Relaxed structures from a DFT study of these cases:
- a Ga vacancy with added H near the interface of amorphous SiO2 on β-Ga2O3(-201)
- a Ga vacancy near the interface of amorphous SiO2 on β-Ga2O3(-201)

They can include metastable forms and reference structures, such as a clean host or a free molecule. Learned potentials proposed many of the starting structures, and made any amorphous part.

A periodic cell (Ga59O156Si33, charge +1, net moment 2 μB), relaxed in r2SCAN:
248
Lattice="10.5862 0 0 0.3246 10.5813 0 0 0 27.0751" pbc="T T T"
Ga 4.122 6.822 0.302
Ga 8.016 0.577 0.369
Ga 10.29 2.877 0.634
Ga 1.783 4.754 0.687
O 9.802 1.097 0.839
O 3.541 5.148 0.854
O 5.846 7.157 0.905
O 8.073 9.38 0.898
O 1.46 3.012 1.108
O 8.988 6.521 1.059
O 2.093 0.318 1.212
Ga 6.401 8.822 1.314
O 10.788 8.866 1.266
O 6.956 1.625 1.409
O 3.057 7.982 1.381
O 4.148 2.373 1.503
O 6.315 4.468 1.471
O 5.16 10.099 1.517
O 9.098 3.848 1.573
O 0.865 5.96 1.697
Ga 4.581 4.118 2.243
Ga 0.172 0.058 2.271
Ga 7.47 3.224 2.292
Ga 6.621 6.101 2.337
Ga 9.064 8.435 2.266
Ga 5.359 1.172 2.365
Ga 2.464 2.074 2.414
Ga 1.506 7.529 2.439
Ga 3.548 9.584 2.403
Ga 9.721 5.446 2.543
O 7.23 7.977 2.976
O 0.8 1.509 3.31
O 1.742 9.303 3.326
O 9.55 10.033 3.257
O 3.514 0.739 3.439
O 5.777 2.852 3.447
O 3.009 3.658 3.395
O 5.116 5.672 3.41
O 10.081 7.27 3.414
O 7.981 5.295 3.459
O 6.391 0.073 3.644
O 8.543 2.265 3.645
O 0.164 4.361 3.735
O 4.562 8.524 3.677
O 2.363 6.519 3.796
Ga 8.065 0.586 4.16
Ga 10.238 2.671 4.202
Ga 1.873 4.806 4.241
Ga 4.08 6.864 4.298
Ga 6.225 9.012 4.261
Ga 1.582 9.407 5.223
Ga 3.415 0.922 5.288
Ga 5.598 3.074 5.263
Ga 7.79 5.201 5.305
Ga 9.975 7.306 5.282
O 5.098 1.393 5.85
O 7.287 3.527 5.861
O 9.477 5.645 5.888
O 1.067 7.761 5.854
O 3.254 9.825 5.86
O 0.075 0.034 5.971
O 7.906 0.698 6.03
O 2.257 2.142 6.026
O 6.598 6.391 6.048
O 8.747 8.485 5.973
O 10.089 2.805 6.068
O 4.453 4.257 6.077
O 1.711 4.923 6.101
O 3.901 7.029 6.146
O 6.034 9.131 6.084
Ga 0.698 1.562 7.049
Ga 9.43 10.032 6.991
Ga 6.117 0.343 7.052
Ga 8.313 2.457 7.097
Ga 2.901 3.662 7.086
Ga 10.5 4.554 7.116
Ga 5.076 5.775 7.143
Ga 2.102 6.66 7.109
Ga 7.238 7.878 7.097
Ga 4.277 8.775 7.152
O 7.65 9.652 8
O 9.505 1.198 8.085
O 1.132 3.3 8.097
O 8.933 3.979 8.145
O 3.32 5.415 8.146
O 0.539 6.09 8.109
O 2.71 8.198 8.125
O 4.916 10.335 8.139
O 6.771 1.829 8.151
O 5.515 7.567 8.193
O 10.418 8.951 8.225
O 1.716 0.481 8.264
O 3.925 2.588 8.32
O 6.105 4.715 8.354
O 8.226 6.841 8.396
Ga 1.515 9.395 8.815
Ga 3.385 0.928 8.903
Ga 5.605 3.038 8.927
Ga 9.951 7.278 8.869
Ga 7.78 5.15 9.014
Ga 7.461 9.812 9.782
Ga 9.327 1.325 9.954
Ga 1.024 3.397 9.954
Ga 3.22 5.53 10.003
Ga 5.416 7.724 10.079
O 9.138 10.205 10.425
O 0.438 1.753 10.507
O 2.697 3.85 10.558
O 4.892 6.04 10.606
O 3.154 1.074 10.734
O 10.393 4.534 10.73
O 9.967 7.394 10.682
O 1.365 9.461 10.664
O 5.482 3.162 10.779
O 7.573 5.032 10.846
O 2.039 6.698 10.768
O 7.002 8.336 10.787
O 4.163 8.898 10.752
O 6.089 0.252 10.946
O 8.2 2.364 10.984
Ga 10.235 9.079 11.54
Ga 5.888 4.857 11.732
Ga 0.398 6.114 11.667
Ga 2.597 8.29 11.676
Ga 1.421 0.745 11.819
Ga 8.874 3.97 11.77
Ga 3.606 2.819 11.94
Ga 4.596 10.498 11.905
Ga 6.492 1.912 11.952
Ga 7.22 9.578 12.424
O 10.4 0.104 12.606
O 2.874 10 12.65
O 4.765 1.572 12.734
O 4.28 4.435 12.778
O 0.714 7.842 12.8
O 1.964 2.287 12.859
O 1.44 5.07 12.933
O 9.383 5.508 12.88
O 8.865 8.937 12.906
O 7.445 0.713 13.148
O 6.874 3.608 13.109
O 6.192 6.457 13.062
O 3.448 7.295 13.083
O 9.689 2.876 13.245
O 5.595 9.412 13.215
Ga 9.17 1.129 13.418
Ga 3.084 5.579 13.513
O 7.374 7.179 13.507
Ga 0.797 3.481 13.65
Ga 5.035 7.813 13.783
Si 8.591 6.174 14.104
Si 0.425 7.875 14.403
Si 6.893 3.783 14.749
O 9.552 7.247 14.846
O 0.78 9.355 14.934
O 7.85 5.078 15.036
O 1.449 6.837 15.081
O 7.524 2.444 15.425
O 0.682 4.127 15.371
O 9.276 0.523 15.452
O 5.45 3.999 15.474
O 4.9 7.251 15.462
O 3.08 5.184 15.565
Si 1.416 5.441 15.898
Si 0.47 10.455 16.061
O 1.164 1.118 16.263
Si 8.051 1.25 16.352
O 3.174 2.83 16.367
Si 4.117 4.134 16.359
Si 4.877 8.05 16.824
O 3.936 9.395 16.814
O 6.881 0.296 16.903
O 6.416 8.452 17.181
Si 2.108 2.018 17.271
O 0.895 5.805 17.358
O 0.363 9.619 17.419
O 8.909 1.729 17.618
O 4.398 4.615 17.882
O 4.229 7.181 18.038
Si 6.761 9.772 18.039
O 3.067 1.098 18.167
O 8.046 4.101 18.16
O 1.267 2.934 18.309
Si 3.805 10.142 18.265
Si 10.726 6.233 18.726
O 9.105 6.39 18.675
Si 8.434 2.685 18.826
Si 4.826 5.902 18.812
O 6.431 6.082 18.788
O 5.352 10.118 18.826
Si 0.942 9.217 18.891
Si 7.863 5.428 19.08
O 2.528 9.491 19.052
O 7.99 9.509 19.058
O 0.731 7.65 19.179
O 7.088 2.096 19.517
Si 0.598 3.433 19.716
O 0.504 5.048 19.75
O 9.696 2.795 19.819
O 10.542 10.075 19.856
O 4.268 5.864 20.326
Si 9.001 9.765 20.308
O 7.877 4.947 20.621
Si 6.939 1.513 21.038
O 1.386 3.033 21.041
O 8.104 0.415 21.156
O 5.483 0.848 21.255
O 9.108 8.505 21.318
O 3.312 10.244 21.704
Si 4.372 5.564 21.937
O 7.309 2.712 22.045
Si 7.283 4.329 22.004
Si 4.131 0.785 22.143
O 3.531 2.266 22.142
O 5.72 4.7 22.151
Si 2.326 3.306 22.325
O 3.015 4.767 22.34
O 0.892 8.744 22.537
Si 9.834 8.607 22.775
Si 2.165 9.744 22.808
O 4.506 6.853 22.915
O 8.255 4.886 23.157
O 1.184 0.552 23.279
O 9.287 9.958 23.503
O 9.329 7.298 23.584
O 4.553 0.489 23.674
O 1.464 3.062 23.701
O 3.068 9.168 24.015
Si 8.265 6.18 24.129
O 6.729 6.609 24.247
Si 0.919 1.688 24.374
Si 5.22 7.156 24.375
O 5.532 8.737 24.645
Si 4.41 9.871 24.633
O 9.926 1.575 24.726
Si 9.002 0.214 24.884
O 8.712 5.754 25.608
O 4.283 6.648 25.578
O 7.682 0.695 25.654
O 1.668 1.392 25.799
O 9.942 9.686 25.918
O 4.092 10.454 26.114
O 0.232 7.203 26.3
O 1.821 9.336 26.329
Si 2.265 0.138 26.653
O 0.144 4.613 26.71
Si 0.384 8.752 26.688
Si 9.79 6.012 26.759

A periodic cell (Ga59O156Si33, charge +1, net moment 2 μB), relaxed in r2SCAN:
248
Lattice="10.5862 0 0 0.3246 10.5813 0 0 0 27.0751" pbc="T T T"
Ga 4.145 6.86 0.293
Ga 8.047 0.6 0.369
Ga 10.319 2.894 0.625
Ga 1.81 4.774 0.655
O 9.833 1.115 0.831
O 3.566 5.178 0.814
O 5.876 7.185 0.882
O 8.106 9.4 0.886
O 1.488 3.035 1.085
O 9.004 6.537 1.06
O 2.11 0.311 1.214
Ga 6.43 8.849 1.294
O 10.81 8.869 1.262
O 7.002 1.653 1.407
O 6.353 4.495 1.436
O 3.092 8.007 1.385
O 4.171 2.393 1.45
O 5.192 10.121 1.507
O 9.135 3.871 1.567
O 0.896 5.98 1.675
Ga 4.613 4.107 2.181
Ga 0.217 0.084 2.26
Ga 5.368 1.226 2.313
Ga 7.499 3.258 2.285
Ga 6.648 6.12 2.308
Ga 9.091 8.46 2.258
Ga 2.531 2.111 2.379
Ga 1.534 7.551 2.42
Ga 3.582 9.614 2.401
Ga 9.758 5.467 2.529
O 7.26 8.005 2.962
O 9.584 10.063 3.24
O 0.848 1.542 3.288
O 1.77 9.325 3.316
O 3.543 0.756 3.43
O 5.838 2.894 3.428
O 3.047 3.691 3.381
O 8.014 5.324 3.441
O 5.146 5.691 3.38
O 10.118 7.291 3.398
O 6.41 0.118 3.623
O 8.588 2.309 3.642
O 0.197 4.401 3.736
O 4.588 8.554 3.671
O 2.385 6.553 3.789
Ga 8.089 0.627 4.109
Ga 10.291 2.698 4.176
Ga 1.916 4.831 4.218
Ga 6.254 9.053 4.225
Ga 4.113 6.883 4.26
Ga 5.643 3.122 5.222
Ga 1.638 9.436 5.199
Ga 3.466 0.961 5.263
Ga 7.837 5.236 5.278
Ga 10.03 7.324 5.256
O 5.142 1.448 5.842
O 1.109 7.801 5.848
O 0.141 0.078 5.938
O 7.325 3.575 5.863
O 9.516 5.677 5.891
O 8.804 8.508 5.942
O 3.298 9.87 5.856
O 7.961 0.737 5.991
O 2.312 2.182 6.008
O 6.648 6.425 6.028
O 10.147 2.846 6.052
O 4.509 4.29 6.077
O 1.764 4.955 6.087
O 3.939 7.063 6.115
O 6.08 9.172 6.054
Ga 9.494 10.059 6.922
Ga 6.173 0.375 7.001
Ga 0.775 1.591 7.021
Ga 8.378 2.491 7.037
Ga 2.95 3.697 7.066
Ga 10.561 4.585 7.097
Ga 5.119 5.825 7.109
Ga 2.158 6.7 7.079
Ga 7.287 7.917 7.055
Ga 4.32 8.821 7.124
O 7.72 9.691 7.938
O 9.574 1.236 8.027
O 6.853 1.85 8.134
O 1.187 3.339 8.091
O 3.375 5.462 8.14
O 0.6 6.125 8.086
O 5.555 7.603 8.148
O 2.763 8.232 8.112
O 4.982 10.375 8.125
O 8.989 3.996 8.156
O 10.475 9.024 8.196
O 1.781 0.529 8.271
O 3.961 2.62 8.31
O 6.145 4.765 8.341
O 8.282 6.885 8.373
Ga 5.654 3.065 8.825
Ga 10.016 7.338 8.801
Ga 1.58 9.435 8.818
Ga 3.453 0.953 8.929
Ga 7.827 5.196 8.957
Ga 7.501 9.872 9.703
Ga 9.432 1.374 9.85
Ga 1.095 3.453 9.945
Ga 3.281 5.612 9.987
Ga 5.434 7.814 10.02
O 9.155 10.302 10.428
O 0.49 1.825 10.529
O 2.759 3.932 10.563
O 4.976 6.104 10.593
O 10.133 7.499 10.594
O 5.568 3.158 10.7
O 10.501 4.655 10.707
O 7.038 8.39 10.678
O 4.232 8.981 10.736
O 1.438 9.555 10.655
O 3.227 1.165 10.76
O 7.578 5.041 10.821
O 2.186 6.797 10.833
O 6.11 0.299 10.868
O 8.389 2.381 11.092
Ga 10.313 9.16 11.505
Ga 5.87 4.813 11.608
Ga 0.528 6.243 11.637
Ga 1.502 0.717 11.844
Ga 6.479 1.902 11.84
Ga 8.987 4.231 11.752
Ga 2.729 8.407 11.765
Ga 3.595 2.829 11.931
Ga 4.593 10.514 11.999
Ga 7.291 9.677 12.308
O 10.408 0.183 12.574
O 8.767 8.637 12.631
Ga 9.16 1.451 12.735
O 9.364 5.903 12.695
O 2.934 10.048 12.738
O 4.826 1.645 12.766
O 4.353 4.469 12.757
O 0.833 7.956 12.8
O 1.978 2.351 12.864
O 7.511 0.773 13.037
O 1.515 5.176 12.96
O 3.786 7.307 13.048
O 9.7 3.148 13.193
O 6.842 3.618 13.155
O 5.732 9.453 13.215
Si 8.585 7.164 13.369
Ga 3.18 5.676 13.493
O 7.005 6.857 13.514
Ga 0.854 3.574 13.654
Ga 5.403 7.779 13.827
Si 0.481 7.994 14.405
Si 6.515 3.303 14.676
O 9.524 7.506 14.692
O 0.883 9.45 14.937
O 1.42 6.897 15.115
O 7.313 2.164 15.412
O 0.621 4.188 15.363
O 7.83 4.767 15.409
O 5.254 3.826 15.477
O 4.914 7.203 15.462
O 3.024 5.189 15.621
O 9.114 0.222 15.671
Si 1.352 5.494 15.907
O 7.495 5.749 16.029
Si 0.368 10.373 16.141
Si 7.941 1.04 16.423
O 0.971 1.095 16.424
O 2.982 2.798 16.427
Si 3.945 4.071 16.426
Si 4.806 7.969 16.843
O 3.879 9.318 16.864
O 6.708 0.216 17.034
O 6.334 8.347 17.275
Si 1.982 1.944 17.375
O 0.812 5.822 17.375
O 0.382 9.406 17.428
O 8.747 1.735 17.62
O 4.369 4.516 17.917
O 4.123 7.061 18.011
Si 6.648 9.665 18.148
O 3.008 1.018 18.189
O 7.965 4.101 18.211
Si 3.727 10.056 18.319
O 1.214 2.875 18.444
O 9.018 6.391 18.689
Si 4.751 5.832 18.84
O 6.351 6.047 18.844
Si 10.641 6.206 18.759
Si 8.317 2.664 18.853
Si 0.89 9.123 18.938
O 5.244 9.995 18.938
Si 7.796 5.423 19.143
O 2.47 9.409 19.123
O 7.903 9.427 19.133
O 0.671 7.574 19.306
O 6.976 2.1 19.564
O 9.581 2.736 19.847
Si 0.474 3.393 19.798
O 0.367 5 19.764
O 10.473 10.039 19.834
O 4.188 5.805 20.345
Si 8.95 9.734 20.338
O 7.836 4.946 20.678
Si 6.892 1.496 21.082
O 8.072 0.412 21.159
O 1.214 3.062 21.166
O 5.454 0.805 21.311
O 9.071 8.487 21.355
O 3.274 10.23 21.701
O 3.462 2.276 22.015
Si 4.327 5.542 21.962
Si 4.063 0.798 22.134
O 7.271 2.692 22.089
Si 7.24 4.309 22.054
O 5.673 4.675 22.18
Si 2.276 3.305 22.355
O 2.969 4.762 22.386
O 0.868 8.73 22.542
Si 9.815 8.593 22.8
Si 2.136 9.733 22.813
O 4.485 6.855 22.896
O 8.216 4.864 23.202
O 1.155 0.546 23.274
O 9.274 9.952 23.514
O 9.324 7.278 23.606
O 4.413 0.586 23.699
O 1.505 3.039 23.772
O 3.042 9.165 24.018
Si 8.245 6.176 24.152
O 6.718 6.636 24.239
Si 5.216 7.207 24.337
Si 0.924 1.662 24.399
O 5.543 8.801 24.505
Si 4.384 9.893 24.612
O 9.927 1.58 24.737
Si 9.004 0.218 24.889
O 8.681 5.754 25.634
O 4.289 6.755 25.564
O 7.684 0.694 25.657
O 1.678 1.343 25.808
O 9.971 9.704 25.916
O 4.112 10.402 26.126
O 10.804 7.209 26.278
O 1.844 9.301 26.339
Si 2.287 0.103 26.663
O 0.155 4.629 26.691
Si 0.393 8.748 26.685
Si 9.789 6.017 26.756

A periodic cell (Ga59O156Si33, net moment 1 μB), relaxed in r2SCAN:
248
Lattice="10.5862 0 0 0.3246 10.5813 0 0 0 27.0751" pbc="T T T"
Ga 4.176 6.859 0.309
Ga 8.073 0.594 0.386
Ga 10.35 2.89 0.638
Ga 1.839 4.778 0.67
O 9.864 1.108 0.829
O 3.598 5.178 0.828
O 5.91 7.181 0.894
O 8.137 9.395 0.907
O 1.522 3.036 1.086
O 9.034 6.524 1.06
O 2.136 0.327 1.206
Ga 6.462 8.844 1.325
O 10.834 8.873 1.264
O 7.032 1.651 1.42
O 3.121 8.015 1.385
O 4.21 2.39 1.461
O 6.391 4.485 1.451
O 5.223 10.122 1.502
O 9.169 3.86 1.587
O 0.929 5.987 1.687
Ga 4.651 4.102 2.201
Ga 0.252 0.079 2.265
Ga 5.403 1.22 2.333
Ga 7.535 3.248 2.312
Ga 6.687 6.111 2.319
Ga 9.127 8.463 2.281
Ga 2.568 2.107 2.384
Ga 1.574 7.552 2.436
Ga 3.621 9.614 2.409
Ga 9.792 5.467 2.541
O 7.299 7.993 2.977
O 0.887 1.538 3.284
O 1.808 9.323 3.319
O 9.625 10.059 3.256
O 3.587 0.75 3.436
O 5.876 2.882 3.448
O 3.079 3.69 3.38
O 5.186 5.686 3.388
O 10.148 7.291 3.416
O 8.052 5.315 3.453
O 6.462 0.096 3.626
O 8.63 2.286 3.654
O 0.241 4.392 3.735
O 4.644 8.543 3.667
O 2.439 6.548 3.79
Ga 8.132 0.609 4.151
Ga 10.333 2.689 4.181
Ga 1.956 4.831 4.226
Ga 4.163 6.88 4.281
Ga 6.301 9.041 4.259
Ga 1.671 9.43 5.216
Ga 3.525 0.935 5.284
Ga 5.7 3.092 5.254
Ga 7.884 5.231 5.296
Ga 10.061 7.334 5.288
O 5.208 1.411 5.849
O 1.16 7.78 5.842
O 3.348 9.836 5.835
O 7.388 3.557 5.86
O 9.572 5.667 5.886
O 0.166 0.057 5.957
O 7.998 0.714 6.029
O 2.368 2.164 6.012
O 10.209 2.822 6.05
O 8.836 8.513 5.986
O 4.56 4.274 6.079
O 1.82 4.947 6.092
O 6.706 6.411 6.07
O 4.01 7.046 6.133
O 6.139 9.151 6.083
Ga 0.819 1.574 7.029
Ga 9.518 10.055 7
Ga 6.22 0.358 7.076
Ga 8.427 2.467 7.053
Ga 3.009 3.678 7.079
Ga 10.629 4.572 7.09
Ga 5.179 5.794 7.137
Ga 2.206 6.683 7.099
Ga 7.33 7.927 7.12
Ga 4.373 8.796 7.138
O 9.62 1.219 8.056
O 6.897 1.871 8.136
O 1.257 3.335 8.093
O 9.072 3.969 8.113
O 3.441 5.448 8.148
O 0.641 6.114 8.094
O 2.812 8.214 8.097
O 7.737 9.689 8.07
O 4.989 10.357 8.085
O 1.827 0.498 8.241
O 5.638 7.593 8.203
O 10.527 8.978 8.199
O 4.018 2.599 8.316
O 6.2 4.718 8.361
O 8.335 6.865 8.381
Ga 10.057 7.317 8.849
Ga 1.627 9.413 8.798
Ga 3.495 0.929 8.914
Ga 5.692 3.024 8.908
Ga 7.913 5.153 8.89
Ga 9.505 1.343 9.907
Ga 7.526 9.968 9.893
Ga 1.161 3.455 9.956
Ga 3.365 5.623 10.004
Ga 5.596 7.793 10.086
O 9.262 10.254 10.432
O 0.578 1.815 10.495
O 2.832 3.946 10.58
O 5.078 6.081 10.6
O 10.078 7.444 10.65
O 1.486 9.492 10.623
O 5.974 0.492 10.667
O 3.229 1.145 10.714
O 10.522 4.606 10.72
O 7.763 4.971 10.726
O 2.2 6.792 10.747
O 4.327 8.936 10.693
O 5.505 3.195 10.781
O 7.171 8.428 10.871
O 8.413 2.29 11.137
Ga 6.13 4.79 11.489
Ga 10.393 9.129 11.527
Ga 0.552 6.202 11.603
Ga 2.771 8.416 11.683
Ga 3.644 2.722 11.823
Ga 9.052 4.047 11.802
Ga 1.592 0.734 11.858
Ga 4.741 10.451 11.944
Ga 6.504 1.786 11.99
O 10.547 0.177 12.547
Ga 7.541 9.079 12.735
O 3.033 10.034 12.667
O 4.801 1.593 12.767
O 2.057 2.354 12.843
O 0.9 7.789 12.783
Ga 9.163 1.256 12.864
O 1.471 5.122 12.906
O 9.209 5.596 12.883
O 7.535 0.483 12.972
O 3.674 7.359 13.033
O 6.852 3.472 13.099
O 3.991 4.589 13.108
O 5.128 5.267 13.083
O 9.315 8.735 13.07
O 9.777 2.946 13.229
O 5.777 9.374 13.202
O 7.075 7.158 13.485
Ga 0.892 3.513 13.668
Ga 5.293 7.731 13.835
Ga 2.608 6.197 13.869
Si 8.314 6.221 14.08
Si 10.55 8.018 14.172
Si 6.745 3.714 14.744
O 9.35 7.14 14.943
O 0.606 9.317 14.915
O 7.61 5.067 14.999
O 1.199 6.84 14.994
O 7.369 2.397 15.448
O 5.261 3.938 15.443
O 0.585 4.13 15.376
O 4.774 7.226 15.475
O 9.085 0.38 15.594
O 2.883 5.308 15.742
Si 1.173 5.497 15.94
Si 10.889 10.398 16.053
O 0.989 1.094 16.261
O 2.978 2.865 16.332
Si 7.927 1.212 16.378
Si 3.945 4.154 16.359
Si 4.742 8.026 16.843
O 3.797 9.362 16.839
O 6.712 0.322 16.97
Si 1.94 2.007 17.234
O 6.276 8.45 17.206
O 0.587 5.895 17.352
O 0.333 9.542 17.418
O 8.756 1.765 17.645
O 4.311 4.57 17.893
O 4.095 7.141 18.049
O 2.937 1.099 18.11
Si 6.617 9.774 18.068
O 7.985 4.17 18.2
O 1.137 2.931 18.31
Si 3.675 10.148 18.267
Si 8.322 2.729 18.842
Si 4.71 5.866 18.818
O 6.308 6.091 18.815
Si 10.562 6.288 18.79
O 8.951 6.491 18.816
Si 0.855 9.212 18.907
O 5.208 10.116 18.855
Si 7.741 5.468 19.14
O 2.432 9.509 19.108
O 7.846 9.505 19.092
O 0.654 7.654 19.269
O 6.974 2.176 19.562
Si 0.479 3.445 19.713
O 0.38 5.059 19.744
O 9.582 2.808 19.846
O 10.429 10.09 19.831
O 4.181 5.816 20.345
Si 8.899 9.777 20.301
O 7.743 4.962 20.673
O 1.275 3.078 21.049
Si 6.866 1.537 21.059
O 8.031 0.441 21.15
O 5.422 0.847 21.266
O 9.03 8.528 21.327
O 3.256 10.253 21.689
Si 4.301 5.555 21.958
Si 4.051 0.816 22.118
O 3.45 2.294 22.054
O 7.236 2.706 22.103
Si 7.196 4.322 22.057
O 5.629 4.675 22.224
Si 2.248 3.325 22.309
O 2.932 4.787 22.375
O 0.845 8.75 22.517
Si 9.787 8.619 22.764
Si 2.118 9.747 22.794
O 4.471 6.862 22.905
O 8.195 4.879 23.19
O 1.134 0.553 23.267
O 9.254 9.966 23.507
O 9.304 7.298 23.57
O 4.434 0.573 23.67
O 1.432 3.057 23.707
O 3.028 9.179 24
Si 8.244 6.188 24.139
O 6.715 6.642 24.26
Si 5.209 7.205 24.343
Si 0.903 1.68 24.38
O 5.528 8.798 24.511
Si 4.376 9.898 24.595
O 9.914 1.578 24.746
Si 8.996 0.213 24.893
O 8.718 5.769 25.612
O 4.29 6.75 25.576
O 7.684 0.683 25.678
O 1.682 1.375 25.784
O 9.969 9.688 25.906
O 4.11 10.43 26.102
O 0.248 7.212 26.283
O 1.845 9.333 26.332
Si 2.292 0.135 26.651
O 0.18 4.631 26.7
Si 0.407 8.755 26.686
Si 9.814 6.018 26.751
